When tetragonal YNi$_2$Si$_2$ (space group I4/mmm) is calculated with GGA-PBE, the bulk elastic modulus is 137 GPa.
We ran r²SCAN on tetragonal Mo$_3$B$_2$ (space group P4/mbm) and found that its bulk elastic modulus is 315 GPa.
When tetragonal Co$_7$Pd (space group P4/mmm) is calculated with r²SCAN, the bulk elastic modulus is 200 GPa.
We ran r²SCAN on cubic LiWOs$_2$ (space group Fm$\bar{3}$m) and found that its bulk elastic modulus is 277 GPa.